Relaxed structures from a DFT study of B on Ga's site at the Sb core of the 30° Shockley partial in GaSb (F-43m)

They can include metastable forms and reference structures, such as a clean host or a free molecule. Learned potentials proposed many of the starting structures, and made any amorphous part.

The defect in the dipole's cell (BGa287Sb288, charge +2), relaxed in r2SCAN:
576
Lattice="23.1983 -21.2788 1.0439 21.9976 21.2788 -0.9209 0 0 17.3492" pbc="T T T"
Sb 13.517 10.174 -0.391
Ga 16.042 11.049 -0.253
Ga 31.074 11.056 -0.314
Sb 18.602 6.636 -0.202
Sb 26.128 6.624 -0.168
Ga 21.113 7.512 -0.169
Ga 28.623 7.502 -0.225
Sb 21.089 10.17 -0.184
Sb 28.59 10.155 -0.231
Ga 23.597 11.05 -0.18
Sb 16.073 13.715 -0.223
Ga 18.595 14.594 -0.152
Ga 26.107 14.595 -0.177
Sb 23.706 3.084 -0.079
Ga 18.668 3.981 -0.129
Ga 26.201 3.969 -0.106
Sb 23.605 13.709 -0.143
Sb 26.187 17.249 -0.116
Sb 18.669 17.255 -0.059
Ga 16.451 0.449 0.049
Ga 21.192 18.152 -0.037
Sb 14.006 -0.484 0.126
Ga 23.827 0.429 0.052
Sb 11.489 -4.145 0.306
Ga 13.961 -3.146 0.265
Ga 29.067 -3.1 0.266
Sb 31.695 -7.507 0.434
Sb 34.229 -3.882 0.435
Ga 11.579 -6.776 0.459
Ga 34.213 -6.569 0.536
Sb 9.074 -7.592 0.639
Ga 6.697 -3.133 0.727
Ga 36.776 -3.041 0.928
Sb 6.657 -0.46 0.91
Ga 4.221 0.479 1.031
Sb 44.601 -0.458 1.18
Ga 42.123 0.447 1.252
Sb 4.579 3.116 1.297
Sb 36.938 -0.396 1.416
Ga 7.145 3.955 1.354
Sb 7.189 6.625 1.469
Ga 37.318 4.058 1.626
Sb 37.355 6.699 1.667
Ga 9.72 7.491 1.689
Sb 12.361 3.038 1.832
Sb 34.835 3.215 1.83
Ga 32.364 7.565 1.801
Sb 32.34 10.205 1.827
Ga 12.257 11.091 1.751
Sb 10.361 -0.714 1.935
Ga 14.866 3.971 1.949
Sb 14.81 6.632 1.86
Sb 29.888 6.635 1.935
Sb 17.313 10.176 1.929
Ga 27.339 11.034 1.946
Ga 29.95 3.978 2.006
Sb 22.369 6.623 2.01
Ga 17.327 7.514 1.952
Ga 24.872 7.501 2.001
Sb 24.84 10.157 1.987
Ga 19.828 11.053 1.981
Sb 19.848 13.715 2.02
Sb 27.332 13.686 1.978
Ga 22.359 14.598 2.034
Sb 32.523 -0.441 2.132
Sb 19.935 3.089 2.065
Sb 27.463 3.087 2.065
Ga 22.439 3.967 2.076
Sb 22.435 17.257 2.118
Ga 24.952 18.151 2.083
Sb 25.129 -0.455 2.211
Ga 12.715 0.424 2.233
Ga 20.084 0.438 2.239
Ga 27.624 0.431 2.169
Ga 22.769 -17.266 2.346
Sb 17.592 -0.449 2.282
Sb 20.266 -18.166 2.385
Sb 22.837 -14.61 2.435
Ga 25.348 -13.726 2.442
Ga 22.83 -6.643 2.443
Sb 22.764 -3.986 2.373
Ga 17.706 -3.105 2.379
Ga 25.27 -3.11 2.377
Ga 17.85 -13.706 2.5
Sb 17.853 -11.056 2.528
Sb 25.372 -11.067 2.476
Ga 20.352 -10.176 2.478
Ga 27.889 -10.191 2.521
Sb 20.327 -7.521 2.461
Sb 27.88 -7.53 2.495
Ga 15.303 -6.656 2.534
Sb 15.21 -4.004 2.455
Sb 30.353 -3.983 2.479
Ga 32.865 -3.059 2.532
Ga 12.835 -10.182 2.647
Ga 30.396 -6.644 2.577
Ga 10.336 -3.287 2.57
Sb 32.944 -11.106 2.684
Sb 12.809 -7.527 2.665
Sb 35.479 -7.507 2.738
Ga 34.811 0.703 2.669
Ga 7.826 -6.719 2.824
Sb 7.844 -4.078 2.886
Ga 38.011 -6.659 2.978
Ga 8.124 0.438 2.961
Sb 38.071 -3.995 3.071
Ga 40.618 -3.129 3.16
Sb 3.065 -0.459 3.209
Ga 0.588 0.454 3.282
Sb 40.89 -0.472 3.404
Ga 38.42 0.396 3.517
Sb 8.445 3.052 3.522
Sb 38.54 3.089 3.741
Ga 36.106 7.58 3.847
Ga 11.005 3.881 3.924
Sb 10.997 6.571 3.892
Sb 13.519 10.178 3.948
Ga 33.63 4.17 3.989
Sb 33.59 6.778 3.983
Ga 13.516 7.498 4.003
Ga 31.091 11.053 4.021
Sb 18.595 6.629 4.138
Ga 28.633 7.513 4.11
Sb 28.596 10.165 4.105
Ga 16.041 11.059 4.086
Sb 16.064 13.727 4.119
Sb 16.147 3.089 4.161
Sb 31.211 3.089 4.159
Ga 18.662 3.971 4.215
Ga 26.202 3.966 4.229
Sb 26.138 6.623 4.167
Ga 21.106 7.506 4.171
Sb 21.085 10.166 4.153
Ga 23.592 11.047 4.158
Sb 23.606 13.708 4.194
Ga 18.588 14.596 4.191
Ga 26.11 14.592 4.164
Sb 26.167 17.253 4.243
Ga 31.28 0.406 4.31
Sb 23.709 3.085 4.255
Sb 18.656 17.257 4.289
Ga 21.179 18.151 4.301
Sb 21.383 -0.451 4.393
Sb 28.808 -0.458 4.392
Ga 16.273 0.443 4.421
Ga 23.873 0.431 4.372
Sb 24.008 -18.162 4.508
Ga 26.531 -17.263 4.517
Ga 21.485 -3.106 4.525
Sb 13.768 -0.479 4.528
Ga 19.022 -17.27 4.57
Sb 26.602 -14.607 4.613
Ga 21.585 -13.723 4.61
Sb 21.6 -11.063 4.645
Ga 24.108 -10.184 4.641
Sb 24.088 -7.526 4.623
Ga 26.601 -6.653 4.648
Ga 19.066 -6.642 4.628
Sb 18.984 -3.988 4.551
Sb 26.539 -3.996 4.57
Ga 13.995 -3.128 4.647
Ga 29.05 -3.104 4.611
Sb 19.085 -14.611 4.652
Ga 29.13 -13.738 4.672
Sb 29.163 -11.07 4.7
Ga 16.599 -10.175 4.704
Sb 16.571 -7.525 4.691
Sb 14.105 -11.058 4.789
Ga 31.687 -10.184 4.825
Sb 31.701 -7.506 4.769
Sb 11.511 -3.984 4.85
Sb 34.251 -3.885 4.768
Ga 11.543 -6.648 4.851
Ga 34.223 -6.571 4.869
Sb 9.07 -7.578 4.977
Ga 6.676 -3.143 5.101
Ga 36.822 -3.085 5.245
Sb 6.933 -0.479 5.193
Ga 34.898 0.698 5.183
Ga 4.432 0.452 5.327
Sb 44.518 -0.458 5.549
Ga 42.037 0.449 5.637
Sb 4.602 3.11 5.627
Sb 37.183 -0.467 5.699
Ga 7.146 3.975 5.684
Sb 7.197 6.64 5.799
Ga 37.341 4.074 5.919
Sb 37.358 6.715 5.999
Ga 9.727 7.498 6.02
Sb 34.876 3.197 6.08
Ga 12.259 11.096 6.089
Sb 12.321 3.024 6.189
Sb 14.797 6.619 6.204
Ga 32.354 7.574 6.185
Sb 32.338 10.211 6.186
Ga 14.845 3.952 6.294
Ga 29.94 3.981 6.306
Sb 22.373 6.624 6.346
Sb 29.879 6.637 6.275
Ga 17.318 7.505 6.291
Ga 24.875 7.5 6.334
Sb 17.308 10.168 6.264
Sb 24.839 10.155 6.324
Ga 19.824 11.045 6.319
Ga 27.338 11.029 6.285
Sb 27.326 13.68 6.323
Sb 32.746 -0.384 6.414
Sb 19.944 3.091 6.401
Sb 27.455 3.085 6.406
Ga 22.445 3.968 6.413
Sb 19.848 13.707 6.354
Ga 22.358 14.593 6.37
Ga 24.926 18.157 6.428
Ga 20.112 0.44 6.535
Sb 22.421 17.253 6.455
Sb 17.63 -0.455 6.554
Sb 25.091 -0.46 6.576
Ga 27.573 0.429 6.55
Sb 20.253 -18.165 6.726
Ga 22.76 -17.264 6.685
Sb 22.744 -3.988 6.714
Ga 17.741 -3.108 6.724
Ga 25.254 -3.114 6.716
Sb 22.833 -14.608 6.772
Ga 17.854 -13.699 6.832
Ga 25.344 -13.718 6.779
Sb 25.374 -11.059 6.812
Ga 20.349 -10.172 6.818
Sb 20.317 -7.517 6.804
Sb 27.891 -7.521 6.829
Ga 22.822 -6.643 6.784
Sb 15.258 -4.008 6.81
Sb 30.378 -3.961 6.809
Ga 12.563 0.418 6.759
Sb 17.849 -11.048 6.868
Ga 27.894 -10.184 6.857
Ga 15.314 -6.661 6.867
Ga 30.411 -6.628 6.909
Ga 32.895 -3.021 6.853
Sb 32.947 -11.101 7.02
Ga 12.845 -10.211 6.972
Sb 12.829 -7.569 6.971
Sb 35.477 -7.503 7.08
Ga 7.819 -6.729 7.17
Ga 10.31 -3.264 7.165
Ga 38.006 -6.653 7.33
Sb 7.82 -4.089 7.259
Sb 38.058 -3.988 7.439
Ga 40.603 -3.117 7.512
Sb 3.116 -0.451 7.471
Ga 7.944 0.48 7.488
Ga 0.639 0.458 7.56
Sb 10.29 -0.67 7.763
Sb 40.771 -0.451 7.799
Ga 38.28 0.484 7.95
Sb 8.397 3.09 7.881
Sb 38.512 3.145 8.086
Sb 10.986 6.583 8.234
Ga 36.105 7.582 8.193
Ga 10.979 3.898 8.273
Ga 33.645 4.008 8.302
Sb 33.626 6.666 8.309
Ga 13.51 7.502 8.342
Sb 13.519 10.18 8.286
Sb 28.591 10.155 8.444
Ga 16.044 11.052 8.423
Ga 31.074 11.066 8.361
Sb 16.167 3.088 8.496
Sb 31.178 3.118 8.486
Ga 18.669 3.982 8.548
Sb 18.603 6.638 8.474
Sb 26.127 6.622 8.507
Ga 21.113 7.51 8.508
Ga 28.623 7.501 8.452
Sb 21.086 10.168 8.492
Ga 23.592 11.046 8.497
Sb 16.075 13.718 8.453
Sb 23.596 13.705 8.535
Ga 18.597 14.595 8.524
Ga 26.096 14.588 8.504
Ga 31.406 0.473 8.557
Sb 23.705 3.083 8.596
Ga 26.2 3.968 8.569
Sb 26.131 17.245 8.586
Sb 18.676 17.256 8.62
Ga 21.202 18.153 8.648
Sb 21.333 -0.452 8.744
Sb 28.911 -0.449 8.689
Ga 16.455 0.45 8.731
Ga 23.825 0.427 8.725
Sb 24.015 -18.16 8.836
Ga 26.536 -17.263 8.843
Sb 14.013 -0.484 8.821
Ga 19.019 -17.266 8.913
Sb 26.606 -14.606 8.941
Ga 21.584 -13.723 8.949
Sb 18.974 -3.985 8.917
Sb 26.551 -3.989 8.9
Ga 21.476 -3.106 8.875
Ga 29.065 -3.101 8.939
Sb 19.082 -14.608 8.99
Ga 29.133 -13.736 9.006
Sb 21.604 -11.064 8.98
Sb 29.163 -11.069 9.037
Ga 16.588 -10.178 9.048
Ga 24.112 -10.182 8.978
Sb 16.555 -7.525 9.042
Sb 24.096 -7.523 8.956
Ga 19.053 -6.641 8.973
Ga 26.61 -6.649 8.983
Ga 14.024 -3.146 8.997
Sb 31.696 -7.506 9.109
Sb 34.232 -3.882 9.108
Sb 14.085 -11.042 9.152
Ga 31.686 -10.185 9.162
Ga 11.606 -6.809 9.196
Ga 34.214 -6.569 9.21
Sb 9.079 -7.581 9.316
Sb 11.612 -4.195 9.255
Ga 6.616 -3.127 9.441
Ga 36.779 -3.041 9.601
Sb 6.654 -0.449 9.597
Ga 4.218 0.483 9.715
Sb 44.604 -0.457 9.853
Ga 42.125 0.446 9.924
Sb 4.569 3.123 9.975
Ga 7.122 3.993 10.04
Sb 36.94 -0.396 10.088
Sb 7.182 6.652 10.151
Ga 37.319 4.056 10.297
Sb 37.356 6.695 10.338
Ga 9.72 7.496 10.368
Ga 12.258 11.093 10.428
Sb 12.36 3.049 10.506
Sb 34.835 3.214 10.503
Sb 14.811 6.636 10.536
Ga 32.363 7.565 10.476
Sb 32.34 10.205 10.502
Ga 14.866 3.977 10.623
Sb 29.888 6.635 10.611
Ga 17.328 7.517 10.628
Sb 17.313 10.178 10.606
Ga 27.341 11.037 10.62
Sb 10.363 -0.671 10.696
Sb 19.937 3.09 10.741
Sb 27.463 3.087 10.741
Ga 29.95 3.978 10.681
Sb 22.371 6.625 10.686
Ga 24.873 7.503 10.677
Sb 24.842 10.159 10.663
Ga 19.829 11.054 10.659
Sb 19.848 13.715 10.698
Sb 27.335 13.689 10.654
Ga 22.359 14.598 10.715
Sb 32.523 -0.441 10.805
Ga 27.624 0.431 10.843
Ga 22.44 3.969 10.752
Sb 22.437 17.257 10.815
Ga 24.954 18.151 10.802
Sb 25.129 -0.456 10.884
Ga 12.731 0.444 10.93
Ga 20.094 0.439 10.914
Ga 22.77 -17.266 11.02
Sb 22.766 -3.987 11.045
Ga 25.272 -3.11 11.049
Sb 17.606 -0.451 10.958
Sb 20.267 -18.166 11.058
Sb 22.838 -14.61 11.108
Ga 25.35 -13.726 11.116
Sb 25.373 -11.067 11.149
Sb 20.328 -7.522 11.134
Ga 22.831 -6.643 11.117
Ga 17.712 -3.107 11.093
Ga 17.851 -13.707 11.173
Sb 17.854 -11.056 11.2
Ga 20.353 -10.177 11.151
Ga 27.891 -10.194 11.197
Sb 27.88 -7.532 11.169
Ga 15.3 -6.653 11.223
Sb 15.214 -4.001 11.204
Sb 30.353 -3.984 11.151
Ga 32.865 -3.059 11.205
Ga 30.396 -6.644 11.251
Ga 34.812 0.701 11.342
Sb 32.944 -11.102 11.361
Ga 12.837 -10.184 11.359
Sb 12.809 -7.53 11.412
Sb 35.48 -7.505 11.414
Ga 10.337 -3.241 11.412
Ga 7.83 -6.714 11.501
Sb 7.843 -4.072 11.557
Ga 38.012 -6.658 11.654
Sb 38.071 -3.994 11.746
Ga 8.11 0.464 11.656
Ga 40.619 -3.129 11.836
Sb 3.055 -0.456 11.889
Ga 0.581 0.455 11.959
Sb 40.891 -0.473 12.077
Ga 38.421 0.393 12.189
Sb 8.43 3.073 12.194
Sb 38.541 3.086 12.412
Ga 36.112 7.56 12.524
Ga 10.996 3.873 12.603
Sb 10.995 6.566 12.57
Sb 13.517 10.175 12.625
Ga 33.63 4.167 12.663
Sb 33.592 6.774 12.657
Ga 13.513 7.495 12.68
Ga 31.095 11.051 12.695
Sb 16.147 3.087 12.835
Sb 31.211 3.087 12.833
Sb 18.597 6.63 12.813
Sb 26.141 6.627 12.842
Ga 21.108 7.51 12.847
Ga 28.635 7.518 12.786
Sb 21.09 10.169 12.829
Sb 28.599 10.171 12.78
Ga 16.038 11.057 12.762
Ga 23.598 11.052 12.835
Sb 16.062 13.726 12.795
Ga 26.121 14.6 12.842
Sb 23.712 3.087 12.93
Ga 18.661 3.973 12.89
Ga 26.205 3.969 12.905
Sb 23.615 13.713 12.872
Ga 18.585 14.595 12.868
Sb 26.224 17.257 12.945
Ga 23.879 0.433 13.047
Ga 31.28 0.405 12.985
Sb 18.65 17.256 12.968
Ga 21.17 18.15 12.985
Sb 21.391 -0.45 13.069
Sb 28.807 -0.459 13.066
Ga 16.299 0.443 13.097
Sb 24.005 -18.16 13.185
Ga 19.023 -17.271 13.243
Ga 26.527 -17.261 13.198
Sb 19.012 -3.993 13.238
Sb 26.542 -3.997 13.242
Ga 21.506 -3.105 13.204
Sb 13.801 -0.481 13.198
Sb 19.087 -14.613 13.325
Sb 26.6 -14.605 13.29
Ga 21.587 -13.724 13.284
Sb 21.602 -11.065 13.318
Ga 24.11 -10.185 13.315
Sb 24.09 -7.527 13.296
Ga 26.603 -6.654 13.323
Ga 19.075 -6.647 13.305
Ga 29.052 -3.105 13.284
Ga 29.128 -13.737 13.362
Sb 29.162 -11.07 13.382
Ga 16.606 -10.181 13.381
Sb 16.58 -7.531 13.369
Sb 31.7 -7.505 13.445
Sb 34.249 -3.884 13.442
Ga 13.921 -3.129 13.387
Sb 14.119 -11.084 13.473
Ga 31.686 -10.183 13.502
Ga 34.221 -6.571 13.544
Ga 11.518 -6.58 13.583
Sb 9.074 -7.578 13.653
Sb 11.382 -3.885 13.811
Ga 6.754 -3.144 13.806
Ga 36.819 -3.085 13.919
Sb 6.908 -0.476 13.859
Ga 34.898 0.696 13.856
Ga 4.413 0.456 14.007
Sb 44.513 -0.458 14.226
Ga 42.032 0.449 14.313
Sb 4.604 3.109 14.305
Sb 37.184 -0.466 14.373
Ga 7.156 3.953 14.381
Sb 7.199 6.624 14.487
Ga 37.345 4.062 14.594
Sb 37.365 6.7 14.674
Ga 9.725 7.494 14.698
Sb 34.876 3.195 14.754
Ga 12.256 11.094 14.765
Sb 12.295 2.969 14.866
Sb 14.786 6.596 14.877
Sb 29.88 6.637 14.949
Ga 32.355 7.57 14.859
Sb 17.304 10.159 14.939
Sb 32.34 10.206 14.86
Ga 14.823 3.92 14.967
Ga 29.941 3.981 14.98
Sb 22.382 6.634 15.02
Ga 17.308 7.493 14.965
Ga 24.885 7.517 15.008
Sb 24.86 10.177 14.998
Ga 19.821 11.041 14.993
Ga 27.363 11.066 14.96
Sb 19.847 13.703 15.029
Sb 27.371 13.729 14.997
Ga 22.358 14.592 15.044
Sb 32.746 -0.385 15.088
Sb 19.948 3.095 15.075
Sb 27.456 3.086 15.081
Ga 22.45 3.976 15.087
Sb 22.428 17.252 15.13
Ga 24.937 18.152 15.102
Sb 17.644 -0.454 15.23
Ga 20.124 0.444 15.211
Ga 27.575 0.43 15.226
Sb 25.094 -0.459 15.252
Sb 20.251 -18.164 15.403
Ga 22.758 -17.264 15.362
Sb 22.832 -14.607 15.449
Sb 22.761 -3.989 15.39
Ga 17.756 -3.107 15.395
Ga 25.266 -3.113 15.392
Ga 12.533 0.339 15.404
Ga 17.858 -13.705 15.506
Ga 25.343 -13.718 15.457
Sb 17.857 -11.055 15.542
Sb 25.374 -11.059 15.488
Ga 20.355 -10.177 15.493
Ga 27.893 -10.183 15.536
Sb 20.327 -7.522 15.479
Sb 27.89 -7.52 15.506
Ga 15.318 -6.665 15.54
Ga 22.829 -6.645 15.459
Sb 15.275 -4.012 15.485
Sb 30.377 -3.961 15.484
Ga 32.894 -3.021 15.528
Ga 12.85 -10.23 15.639
Sb 12.838 -7.589 15.636
Ga 30.41 -6.628 15.585
Sb 32.945 -11.104 15.696
Sb 35.474 -7.504 15.755
Ga 7.876 -6.664 15.843
Sb 8.09 -4.005 15.922
B 10.296 -3.254 15.878
Ga 38.003 -6.654 16.005
Sb 38.05 -3.989 16.114
Sb 3.106 -0.455 16.147
Ga 7.991 0.391 16.141
Ga 40.593 -3.116 16.187
Ga 0.632 0.458 16.236
Sb 10.29 -0.942 16.324
Sb 40.769 -0.452 16.475
Ga 38.278 0.482 16.627
Sb 8.434 3.02 16.553
Sb 38.511 3.143 16.765
Ga 10.989 3.887 16.95
Sb 10.987 6.573 16.906
Ga 36.109 7.568 16.863
Ga 33.645 4.006 16.976
Sb 33.627 6.663 16.983
Ga 13.509 7.495 17.015
Ga 31.407 0.473 17.231
Sb 16.164 3.084 17.168
Sb 31.178 3.117 17.16
Sb 21.335 -0.451 17.422
Sb 28.912 -0.449 17.365
Sb 24.015 -18.16 17.513
Ga 26.537 -17.264 17.52
Ga 21.491 -3.104 17.546
Ga 19.018 -17.267 17.59
Sb 26.605 -14.608 17.618
Ga 21.584 -13.723 17.626
Sb 24.098 -7.524 17.633
Ga 19.06 -6.644 17.644
Sb 18.993 -3.987 17.58
Sb 26.553 -3.988 17.578
Sb 19.082 -14.609 17.667
Ga 29.134 -13.742 17.686
Sb 21.606 -11.065 17.658
Sb 29.162 -11.074 17.714
Ga 16.594 -10.185 17.719
Ga 24.113 -10.182 17.654
Sb 16.564 -7.532 17.71
Ga 26.611 -6.647 17.659
Sb 14.095 -11.06 17.814
Ga 31.685 -10.186 17.837
